Calculated properties

cubic Ag3 Ga1 (#221); DFT (PBEsol) (remark: doubtful); density of states N(E) averaged over approximately E$_{F}$ ± 0.4 eV 0.348 states/eV per atom
trigonal C6 Hf5 Nb1 (#164), neutral vacancy on the carbon sublattice (site 1 of 3), calculated in a cell of 48 atoms; DFT-LDA; density of states N(E) averaged over approximately E$_{F}$ ± 0.4 eV 0.233 states/eV per atom
MnPtSb (P42/mmc), Cu substituting for Mn, 12.5% Cu; DFT-LDA; density of states N(E) averaged over approximately E$_{F}$ ± 0.4 eV 0.508 states/eV per atom; near-E$_{F}$ spin polarization -20.99 %; net magnetic moment of the simulation cell (spin only) 30.43 Bohr magnetons; largest local spin magnetic moment μ$_{spin}$ 3.997 Bohr magnetons
rhombohedral C1 N2 Ta3 (#155), titanium replacing tantalum, on 1 of 12 sublattice sites; r2SCAN meta-GGA; density of states N(E) averaged over approximately E$_{F}$ ± 0.4 eV 0.471 states/eV per atom
TaSnS2 (P63/mmc); DFT (PBE) (remark: doubtful); density of states N(E) averaged over approximately E$_{F}$ ± 0.4 eV 0.276 states/eV per atom
monoclinic C1 N4 Nb2 Ti3 (#8); DFT (PBEsol); density of states N(E) averaged over approximately E$_{F}$ ± 0.4 eV 0.399 states/eV per atom
hexagonal Al1 C2 Cr4 Ga1 (#187), cadmium replacing aluminum, on 1 of 4 sublattice sites; LAK; density of states N(E) averaged over approximately E$_{F}$ ± 0.4 eV 0.674 states/eV per atom
famatinite Cu3SbS4 (I-42m), W substituting for Sb, 1 in 4; DFT (PBEsol); density of states N(E) averaged over approximately E$_{F}$ ± 0.4 eV 0.266 states/eV per atom
HfTiGeSi3 (C2); r2SCAN meta-GGA; density of states N(E) averaged over approximately E$_{F}$ ± 0.4 eV 0.316 states/eV per atom
HfMoN2 (P-6m2), V substituting for Mo, 25% V; SCAN; density of states N(E) averaged over approximately E$_{F}$ ± 0.4 eV 0.511 states/eV per atom
TaNbC2 (R-3m), P substituting for C, 1 in 14; SCAN; density of states N(E) averaged over approximately E$_{F}$ ± 0.4 eV 0.331 states/eV per atom
orthorhombic Hf1 Nb2 O8 Ti1 (#35); r2SCAN meta-GGA; density of states N(E) averaged over approximately E$_{F}$ ± 0.4 eV 0.378 states/eV per atom; near-E$_{F}$ spin polarization 82.79 %; largest local spin magnetic moment μ$_{spin}$ 0.667 Bohr magnetons
trigonal ordered Sn$_{0.125}$Ge$_{0.625}$Si$_{0.25}$ (#156); DFT (PBEsol); density of states N(E) averaged over approximately E$_{F}$ ± 0.4 eV 0.076 states/eV per atom
α-MnS (#225), arsenic replacing sulfur, on 1 of 16 sublattice sites; DFT (PBE) (remark: not the ground state); density of states N(E) averaged over approximately E$_{F}$ ± 0.4 eV 0.541 states/eV per atom; near-E$_{F}$ spin polarization -12.98 %; net magnetic moment of the simulation cell (spin only) 69.95 Bohr magnetons; largest local spin magnetic moment μ$_{spin}$ 3.986 Bohr magnetons
Li4CaCdGe2 (R-3m), In substituting for Ca, 1 in 4; DFT (PBE); density of states N(E) averaged over approximately E$_{F}$ ± 0.4 eV 0.250 states/eV per atom
Pt3Ni5Si8 (Pm), Pd substituting for Ni (site 2 of 5), 10% Pd; DFT (PBEsol); density of states N(E) averaged over approximately E$_{F}$ ± 0.4 eV 0.300 states/eV per atom
tetragonal Li1 Mg1 Sr4 (#97); DFT (PBE); density of states N(E) averaged over approximately E$_{F}$ ± 0.4 eV 1.015 states/eV per atom
IrO2 (P42/mnm), neutral Ir vacancy, 24-atom cell; DFT-LDA; density of states N(E) averaged over approximately E$_{F}$ ± 0.4 eV 0.548 states/eV per atom
rhombohedral Cl1 Ni3 P1 Sn2 (#160), neutral vacancy on the chlorine sublattice, calculated in a cell of 28 atoms; DFT (PBE); density of states N(E) averaged over approximately E$_{F}$ ± 0.4 eV 0.545 states/eV per atom
monoclinic TaS3 (P21/m), Se substituting for S (site 6 of 9), 1 in 36; PBE+D3(BJ); density of states N(E) averaged over approximately E$_{F}$ ± 0.4 eV 0.124 states/eV per atom
alpha-YC$_{2}$, scandium replacing yttrium, on 1 of 8 sublattice sites; DFT-LDA; density of states N(E) averaged over approximately E$_{F}$ ± 0.4 eV 0.271 states/eV per atom
tetragonal O4 Ti1 V1 (#113); DFT (PBEsol); density of states N(E) averaged over approximately E$_{F}$ ± 0.4 eV 0.393 states/eV per atom; near-E$_{F}$ spin polarization 80.75 %; largest local spin magnetic moment μ$_{spin}$ 0.721 Bohr magnetons
monoclinic ordered Ta$_{0.5}$Nb$_{0.5}$P (#8), germanium replacing phosphorus (site 1 of 6), x_Ge = 5.56%; DFT (PBEsol); density of states N(E) averaged over approximately E$_{F}$ ± 0.4 eV 0.243 states/eV per atom
rhombohedral Hf2 N5 Ti1 Zr2 (#166), boron replacing nitrogen (next to 3 Hf and 3 Zr), x_B = 6.67%; DFT (PBE); density of states N(E) averaged over approximately E$_{F}$ ± 0.4 eV 0.339 states/eV per atom
Nb2S3Se (P3m1), neutral S vacancy (site 2 of 3), 24-atom cell; GFN1-xTB (tight binding); density of states N(E) averaged over approximately E$_{F}$ ± 0.4 eV 0.950 states/eV per atom
orthorhombic Ge2 Ir1 Pt1 (#31); DFT (PBE); density of states N(E) averaged over approximately E$_{F}$ ± 0.4 eV 0.176 states/eV per atom
rhombohedral Co1 Ni3 Si8 (#166); DFT (PBEsol); density of states N(E) averaged over approximately E$_{F}$ ± 0.4 eV 0.225 states/eV per atom
trigonal Al2 Ca1 Si2 (#164); AM05; density of states N(E) averaged over approximately E$_{F}$ ± 0.4 eV 0.149 states/eV per atom
PtCoO$_{2}$ delafossite, copper replacing cobalt, x_Cu = 14.3%; DFT (PBEsol) (remark: doubtful); density of states N(E) averaged over approximately E$_{F}$ ± 0.4 eV 0.373 states/eV per atom; net magnetic moment of the simulation cell (spin only) 1.674 Bohr magnetons; largest local spin magnetic moment μ$_{spin}$ 0.642 Bohr magnetons
trigonal Ge2 Si3 Sn1 (#156); DFT-LDA; density of states N(E) averaged over approximately E$_{F}$ ± 0.4 eV 0.098 states/eV per atom
orthorhombic Fe1 Mn3 Nb1 Ti1 (#36); DFT-LDA; density of states N(E) averaged over approximately E$_{F}$ ± 0.4 eV 1.381 states/eV per atom; ΔE$_{mix}$ vs. P63mc TiNbFe$_{4}$ and P63mc TiNbMn$_{4}$ -1.149 meV per atom
ordered GeSe$_{1.5}$S$_{0.5}$, two-dimensional structure; DFT (PBE) (remark: doubtful); density of states N(E) averaged over approximately E$_{F}$ ± 0.4 eV 0.239 states/eV per atom